Simulation summary

According to r2SCAN + SOC, CaGaGe (P63/mmc, No. 194) (r2SCAN structure) has an a-axis ρ₀λ figure of merit in the constant-mean-free-path approximation of 65.4 ×10⁻¹⁶ Ω m², a c-axis ρ₀λ figure of merit in the constant-mean-free-path approximation of 27.3 ×10⁻¹⁶ Ω m² and a resistivity times electron mean free path (same λ for all states, from the directional mean of the conductivity) of 44.7 ×10⁻¹⁶ Ω m².
At the HSE06 level, BaSn (Cmcm, No. 63) (r2SCAN structure, axes c < a < b) shows an a-axis ρ₀λ figure of merit in the constant-mean-free-path approximation of 85.5 ×10⁻¹⁶ Ω m², a ρ₀λ product along b (constant mean free path approximation) of 259 ×10⁻¹⁶ Ω m², a c-axis ρ₀λ figure of merit in the constant-mean-free-path approximation of 54.5 ×10⁻¹⁶ Ω m² and a resistivity times electron mean free path (same λ for all states, from the directional mean of the conductivity) of 88.5 ×10⁻¹⁶ Ω m².
According to r²SCAN, OsSi (Pm-3m) (remark: not checked against measurements) has a ρ₀ × λ, isotropic constant electron mean free path of 16.1 ×10⁻¹⁶ Ω m².
At the r2SCAN + SOC level, hexagonal BaZrSe3 (r2SCAN structure) (remark: without dispersion, so weakly bound layers or chains may lie too far apart; its Fermi surface is small, so slight doping could change this greatly; it has a gap, or nearly one, in some functional, so may be no metal) shows an a-axis ρ₀λ figure of merit in the constant-mean-free-path approximation of 1520 ×10⁻¹⁶ Ω m², a c-axis ρ₀λ figure of merit in the constant-mean-free-path approximation of 4190 ×10⁻¹⁶ Ω m² and a resistivity times electron mean free path (same λ for all states, from the directional mean of the conductivity) of 1930 ×10⁻¹⁶ Ω m².
At the r2SCAN + SOC level, CrB-type ScSi (Cmcm, No. 63) (remark: not checked against measurements) shows an a-axis ρ₀λ figure of merit in the constant-mean-free-path approximation of 41.4 ×10⁻¹⁶ Ω m², a ρ₀λ product along b (constant mean free path approximation) of 29.7 ×10⁻¹⁶ Ω m², a c-axis ρ₀λ figure of merit in the constant-mean-free-path approximation of 6.97 ×10⁻¹⁶ Ω m² and a direction-averaged ρ₀λ product (constant mean free path approximation) of 14.9 ×10⁻¹⁶ Ω m².
According to HSE06, B2 NiBe (remark: not checked against measurements; the lattice has imaginary phonons at 295 K in one or more functionals) has a ρ₀ × λ, isotropic constant electron mean free path of 9.01 ×10⁻¹⁶ Ω m².
At the r²SCAN level, A15 Nb3Ga (r2SCAN structure) (remark: the lattice has imaginary phonons at 295 K in one or more functionals) shows a ρ₀ × λ, isotropic constant electron mean free path of 7.51 ×10⁻¹⁶ Ω m².
According to HSE06, La4Pb3 (I-43d) (r2SCAN structure) (remark: its Fermi surface is small, so slight doping could change this greatly; it has a gap, or nearly one, in some functional, so may be no metal) has a ρ₀ × λ, isotropic constant electron mean free path of 617 ×10⁻¹⁶ Ω m².
According to PBEsol, H-phase Ti2CS (r2SCAN structure) has an a-axis ρ₀λ figure of merit in the constant-mean-free-path approximation of 26.9 ×10⁻¹⁶ Ω m², a c-axis ρ₀λ figure of merit in the constant-mean-free-path approximation of 34.9 ×10⁻¹⁶ Ω m² and a resistivity times electron mean free path (same λ for all states, from the directional mean of the conductivity) of 29.1 ×10⁻¹⁶ Ω m².
According to HSE06, YNi12B6 (R-3m, No. 166) (r2SCAN structure) has an a-axis ρ₀λ figure of merit in the constant-mean-free-path approximation of 15.1 ×10⁻¹⁶ Ω m², a c-axis ρ₀λ figure of merit in the constant-mean-free-path approximation of 13.0 ×10⁻¹⁶ Ω m² and a resistivity times electron mean free path (same λ for all states, from the directional mean of the conductivity) of 14.3 ×10⁻¹⁶ Ω m².
According to r²SCAN, B2 MgAg (Pm-3m) (remark: not checked against measurements) has a ρ₀ × λ, isotropic constant electron mean free path of 9.23 ×10⁻¹⁶ Ω m².
At the r2SCAN + SOC level, CaCuIn2 (Cmcm) (r2SCAN structure, axes a < c < b) shows an a-axis ρ₀λ figure of merit in the constant-mean-free-path approximation of 16.4 ×10⁻¹⁶ Ω m², a ρ₀λ product along b (constant mean free path approximation) of 21.5 ×10⁻¹⁶ Ω m², a c-axis ρ₀λ figure of merit in the constant-mean-free-path approximation of 22.6 ×10⁻¹⁶ Ω m² and a resistivity times electron mean free path (same λ for all states, from the directional mean of the conductivity) of 19.8 ×10⁻¹⁶ Ω m².
At the r2SCAN + SOC level, Ca5Au2 (C2/c, No. 15) (r2SCAN structure, axes b < c < a) shows a resistivity times electron mean free path (same λ for all states, from the directional mean of the conductivity) of 24.7 ×10⁻¹⁶ Ω m².
According to LAK, MgAu2Ga (P63/mmc, No. 194) (remark: not checked against measurements) has an a-axis ρ₀λ figure of merit in the constant-mean-free-path approximation of 11.5 ×10⁻¹⁶ Ω m², a c-axis ρ₀λ figure of merit in the constant-mean-free-path approximation of 25.9 ×10⁻¹⁶ Ω m² and a direction-averaged ρ₀λ product (constant mean free path approximation) of 14.1 ×10⁻¹⁶ Ω m².
According to r2SCAN + SOC, Ti2GeC MAX phase (P63/mmc) (r2SCAN structure) has an a-axis ρ₀λ figure of merit in the constant-mean-free-path approximation of 11.4 ×10⁻¹⁶ Ω m², a c-axis ρ₀λ figure of merit in the constant-mean-free-path approximation of 16.4 ×10⁻¹⁶ Ω m² and a resistivity times electron mean free path (same λ for all states, from the directional mean of the conductivity) of 12.7 ×10⁻¹⁶ Ω m².
According to LAK, Rb3Au7 (Cmmm, No. 65) (r2SCAN structure, axes a < c < b) has an a-axis ρ₀λ figure of merit in the constant-mean-free-path approximation of 62.4 ×10⁻¹⁶ Ω m², a ρ₀λ product along b (constant mean free path approximation) of 53.5 ×10⁻¹⁶ Ω m², a c-axis ρ₀λ figure of merit in the constant-mean-free-path approximation of 19.9 ×10⁻¹⁶ Ω m² and a resistivity times electron mean free path (same λ for all states, from the directional mean of the conductivity) of 35.3 ×10⁻¹⁶ Ω m².
According to r2SCAN + SOC, PtPb2 (I4/mcm, No. 140) (r2SCAN structure) has an a-axis ρ₀λ figure of merit in the constant-mean-free-path approximation of 13.7 ×10⁻¹⁶ Ω m², a c-axis ρ₀λ figure of merit in the constant-mean-free-path approximation of 20.8 ×10⁻¹⁶ Ω m² and a resistivity times electron mean free path (same λ for all states, from the directional mean of the conductivity) of 15.5 ×10⁻¹⁶ Ω m².
At the r2SCAN + SOC level, LaPd2Ga3 (P6/mmm, No. 191) (r2SCAN structure) shows an a-axis ρ₀λ figure of merit in the constant-mean-free-path approximation of 10.9 ×10⁻¹⁶ Ω m², a c-axis ρ₀λ figure of merit in the constant-mean-free-path approximation of 17.0 ×10⁻¹⁶ Ω m² and a resistivity times electron mean free path (same λ for all states, from the directional mean of the conductivity) of 12.4 ×10⁻¹⁶ Ω m².
According to HSE06, MgPt5P (P4/mmm, No. 123) (r2SCAN structure) has an a-axis ρ₀λ figure of merit in the constant-mean-free-path approximation of 16.0 ×10⁻¹⁶ Ω m², a c-axis ρ₀λ figure of merit in the constant-mean-free-path approximation of 15.9 ×10⁻¹⁶ Ω m² and a resistivity times electron mean free path (same λ for all states, from the directional mean of the conductivity) of 16.0 ×10⁻¹⁶ Ω m².
According to r²SCAN, Li2Tl (Cmcm, No. 63) (r2SCAN structure, axes a < c < b) has an a-axis ρ₀λ figure of merit in the constant-mean-free-path approximation of 15.0 ×10⁻¹⁶ Ω m², a ρ₀λ product along b (constant mean free path approximation) of 19.9 ×10⁻¹⁶ Ω m², a c-axis ρ₀λ figure of merit in the constant-mean-free-path approximation of 11.4 ×10⁻¹⁶ Ω m² and a resistivity times electron mean free path (same λ for all states, from the directional mean of the conductivity) of 14.6 ×10⁻¹⁶ Ω m².
At the LAK level, BaCd2 (Imma, No. 74) (r2SCAN structure, axes a < b < c) shows an a-axis ρ₀λ figure of merit in the constant-mean-free-path approximation of 25.2 ×10⁻¹⁶ Ω m², a ρ₀λ product along b (constant mean free path approximation) of 31.0 ×10⁻¹⁶ Ω m², a c-axis ρ₀λ figure of merit in the constant-mean-free-path approximation of 32.0 ×10⁻¹⁶ Ω m² and a resistivity times electron mean free path (same λ for all states, from the directional mean of the conductivity) of 29.1 ×10⁻¹⁶ Ω m².
According to r²SCAN, CsCl-type MgTl (r2SCAN structure) has a ρ₀ × λ, isotropic constant electron mean free path of 8.84 ×10⁻¹⁶ Ω m².
At the HSE06 level, ScGe2 (Cmcm, No. 63) (remark: not checked against measurements) shows an a-axis ρ₀λ figure of merit in the constant-mean-free-path approximation of 12.9 ×10⁻¹⁶ Ω m², a ρ₀λ product along b (constant mean free path approximation) of 19.4 ×10⁻¹⁶ Ω m², a c-axis ρ₀λ figure of merit in the constant-mean-free-path approximation of 9.54 ×10⁻¹⁶ Ω m² and a direction-averaged ρ₀λ product (constant mean free path approximation) of 12.8 ×10⁻¹⁶ Ω m².
At the r2SCAN + SOC level, B2 MgAu (Pm-3m, No. 221) (remark: not checked against measurements) shows a ρ₀ × λ, isotropic constant electron mean free path of 8.97 ×10⁻¹⁶ Ω m².